Within r2SCAN meta-GGA, Rb₂LiFeF₆ (Fm3̄m, #225) is found to have a max. atomic spin moment ms of 4.253 μ_B.

Within DFT (PBEsol), a Re substitutional on Ag (Re_Ag) in chalcopyrite silver aluminium sulfide (1 out of 8) (remark: doubtful: differences from other cells or methods may come from unequal k-meshes, smearings or other settings) is found to have a max. atomic spin moment ms of 0.914 μ_B.